{"compound": "Pb4SnS3Se2", "space_group": "Imm2", "method": "PBEsol", "mean atomic volume [Å3/atom]": 26.4}
{"compound": "4H-ZnS", "space_group": "P63mc", "system": "Ti substituting for Zn (site 2 of 2), 1 in 16", "method": "r2SCAN", "theoretical largest E_g near the Fermi energy [eV]": 1.955, "theoretical E_gap (HOMO-LUMO) [eV]": 0.517, "observed": "undoped ZnS (4H, P63mc): band gap 3.85 eV"}
{"compound": "TaPt2Se6", "space_group": "P-3m1", "system": "vanadium incorporated on the Ta sublattice, substitution level 1/4", "method": "r²SCAN+D3(BJ)", "substitutional energy [eV]": -0.47}
{"compound": "In3Ga5N8", "space_group": "Pm", "system": "neutral In vacancy (site 2 of 3), 32-atom cell, from the pure elements", "method": "r2SCAN", "defect formation enthalpy ΔH_f [eV]": 5.90}
{"compound": "MgC2", "space_group": "P4_2/mnm", "system": "Cu incorporated on the Mg sublattice, substitution level 1/16", "method": "HSE06", "remark": "doubtful: it includes the strain energy of another functional's geometry", "substitutional energy [eV]": 2.90}
{"compound": "NiB(110) surface", "space_group": "I4_1/amd", "system": "slab thickness = 5.2 Å", "method": "r2SCAN", "electron work function [eV]": 5.35}
{"compound": "K2IrF6", "space_group": "P-3m1", "system": "neutral H interstitial, 27-atom supercell", "method": "r2SCAN", "net spin magnetisation per cell [μB]": 2, "maximum spin magnetic moment on a single atom [μB]": 0.516}
{"compound": "Ag2AlBSe4(100) surface", "space_group": "I-4", "system": "slab thickness = 14.4 Å", "method": "PBEsol", "conduction band minimum below the vacuum level [eV]": 4.79}
{"compound": "NbMnCoGa", "space_group": "F-43m", "system": "neutral vacancy on the Ga sublattice, 32-atom supercell", "method": "PBEsol", "mean outward NN displacement Δr around the defect [Å]": -0.032, "maximum displacement of a host atom from its unrelaxed position [Å]": 0.048}
{"compound": "NiTi martensite(001) surface", "system": "slab thickness = 4.6 Å", "method": "LDA", "DOS within ~0.2 eV of E_F [states/eV per atom]": 1.201}
{"compound": "WAlO4", "space_group": "C2/m", "system": "Ir substituting for W, 1 in 6", "method": "r2SCAN", "theoretical E_gap (HOMO-LUMO) [eV]": 0.601}
{"compound": "LaCuZnGa2", "space_group": "I-4m2", "system": "Co incorporated on the Cu sublattice, substitution level 1/5", "method": "PBEsol", "DOS within ~0.4 eV of E_F [states/eV per atom]": 0.531, "spin polarization P close to the Fermi level [%]": -6.83, "net spin magnetisation per cell [μB]": 1.019, "maximum spin magnetic moment on a single atom [μB]": 0.906}
{"compound": "Y2GaTe(001) surface", "space_group": "Cmcm", "system": "slab thickness = 6.2 Å", "method": "r²SCAN+SOC", "theoretical band gap [eV]": 0.00}
{"compound": "BaMnS2O8", "space_group": "P321", "method": "HSE06", "theoretical largest E_g near the Fermi energy [eV]": 6.353, "theoretical E_gap (HOMO-LUMO) [eV]": 6.353, "maximum spin magnetic moment on a single atom [μB]": 4.479}
{"compound": "Nb4VRu", "space_group": "Cmmm", "method": "OFR2", "remark": "doubtful: it includes the strain energy of another functional's geometry", "formation energy [eV/atom]": -0.13}
{"compound": "ScTi3(001) surface", "space_group": "Pmmn", "system": "slab thickness = 5.2 Å", "method": "HISS", "electron work function [eV]": 3.18}